Computed values

rev-vdW-DF2 run on AlN2Sc (space group P3m1, no. 156) finished: average volume per atom = 12.4 Å³/atom
PBE+U run on O7SnSr3V (space group I4mm, no. 107) finished: average volume per atom = 14.0 Å³/atom